Calculated properties

formula	system	theory	remark	result
gas-phase abstraction Ir(MeCp)(cod) + H → Ir(cyclo[C(CH2)CHCHCHCH])(cod) + H2	cod: 1,5-cyclooctadiene	transition-state theory with Eckart tunneling on ωB97M-V//ωB97X-D3(BJ)	not checked against measurements	log10 rate constant (cm3 molecule-1 s-1, 100 °C, high-P limit) -15.2; log10 rate constant (cm3 molecule-1 s-1, 200 °C, high-P limit) -14.4; log10 rate constant (cm3 molecule-1 s-1, 300 °C, high-P limit) -13.8; log10 rate constant (cm3 molecule-1 s-1, 400 °C, high-P limit) -13.4
clean tungsten (110) surface	reaction HfCp(NMe2)3 → C11H22HfN3* + H* (by C-H scission; HfCp(NMe2)3 = (cyclopentadienyl)tris(dimethylamido)hafnium) at a full inhibitor layer of benzotriazole (bound by benzotriazole → C6H5N3*; 2.0 per nm²), surface cell area 1.48 nm²	rev-vdW-DF2//r2SCAN+rVV10	not checked against measurements; an unconfirmed saddle	transition-state energy relative to the separated reactants 0.07 eV; activation barrier from the adsorbed state 1.12 eV; shift of the transition-state energy by the inhibitor, inhibited less uninhibited surface, each at its best site 2.74 eV
fluorinated monoclinic HfO2(-111), with 18.3 F per nm²	ligand transfer F* + AlCl(CH3)2 → CH3* + AlFCl(CH3), which hands CH3 to a top Hf atom (originally bonded to 5 F and 3 O; already with 1 CH3 in place of as many F), 1.31 nm² cell	rev-vdW-DF2//r2SCAN+rVV10	not checked against measurements; the starting surface has a lower form; the surface is metastable, as it has a lower form	reactant adsorption energy before reaction (negative means binding) -1.22 eV; energy of the separated products relative to the separated reactants, in the most stable surface configuration found 0.75 eV
asymmetric 43.2° grain boundary (5 -8 4)/(-10 -2 1) (Σ35) in fcc Ir	-	RPBE	not checked against measurements	grain boundary energy 1.9 J/m2